Crystal, System, Theory, Remark, Result
Si–N bond cleavage in Si(NHSiH3)(OH)2-NHSiH3 (a silicon nitride cluster model) by OH⁻ with N(CH3)4⁺ in aqueous solution, "microsolvated by 3 additional H2O, c(preassociated etchant) = 1 mol/L, associative path", r²SCAN-D4/SMD//B3LYP-D4, this method missed its lab check, "Gibbs energy of the reactant complex relative to the separated reactants (25 °C) -21.4 kJ/mol; Gibbs energy of the first transition state relative to the separated reactants (Si-O forms, 25 °C) 35.0 kJ/mol; Gibbs energy of the first intermediate relative to the separated reactants (adduct, 25 °C) 11.2 kJ/mol; Gibbs energy of the second transition state relative to the separated reactants (H transfer, 25 °C) 32.6 kJ/mol; Gibbs energy of the second intermediate relative to the separated reactants (adduct, 25 °C) 28.8 kJ/mol; Gibbs energy of the product complex relative to the separated reactants (25 °C) -43.3 kJ/mol"
the aqueous cleavage of the Ge-O bond of Ge(OH)3-OSiH3 (a cluster model of SiGe's oxide) by HF, "6 further explicit waters, etchant at 1 mol/L, associative path", LC-ωPBE-D3(BJ)/SMD//B3LYP-D4, this method missed its lab check, "Gibbs energy of the reactant complex relative to the separated reactants (25 °C) 23.6 kJ/mol; Gibbs energy of the first transition state relative to the separated reactants (Ge-F forms, 25 °C) 41.4 kJ/mol; Gibbs energy of the first intermediate relative to the separated reactants (adduct, 25 °C) 21.6 kJ/mol; Gibbs energy of the second transition state relative to the separated reactants (2 H transfers, 25 °C) 33.7 kJ/mol; Gibbs energy of the second intermediate relative to the separated reactants (adduct, 25 °C) 28.4 kJ/mol; Gibbs energy of the third transition state relative to the separated reactants (Ge-O breaks, 25 °C) 40.9 kJ/mol"
H3O⁺-assisted hydrolysis of Zr(OH)3–OZr(OH)3 (a cluster mimicking ZrO2) at the Zr–O bond in water, "hydrolysis reaction, 2 additional explicit waters, etchant concentration 1 mol/L", r²SCAN-D4/SMD//B3LYP-D4, "this method missed its lab check; includes the metal's uptake of water; the metal may hold too few waters; forms with a further bridge, which can be much lower, were left out", "Gibbs energy of the reactant complex relative to the separated reactants (25 °C) -85.5 kJ/mol; Gibbs energy of the transition state relative to the separated reactants (Zr-O breaks, 25 °C) -42.8 kJ/mol; Gibbs energy of the product complex relative to the separated reactants (25 °C) -50.6 kJ/mol"
"H2O2 cleavage of the Si–N bond in Si(NH2)3–N(SiH3)2 (Si3N4 cluster model) in aqueous solution, without O–O bond scission", "3 additional explicit H₂O, etchant at 1 mol L⁻¹, associative reaction path", ωB97M-V/C-PCM//B3LYP-D4, this method missed its lab check, "Gibbs energy of the reactant complex relative to the separated reactants (25 °C) 17.9 kJ/mol; Gibbs energy of the first transition state relative to the separated reactants (Si-O forms, 25 °C) 58.2 kJ/mol; Gibbs energy of the first intermediate relative to the separated reactants (adduct, 25 °C) 1.6 kJ/mol; Gibbs energy of the second transition state relative to the separated reactants (H transfer, 25 °C) 23.7 kJ/mol; Gibbs energy of the second intermediate relative to the separated reactants (adduct, 25 °C) 13.3 kJ/mol; Gibbs energy of the third transition state relative to the separated reactants (Si-O forms and H transfer, 25 °C) 51.8 kJ/mol"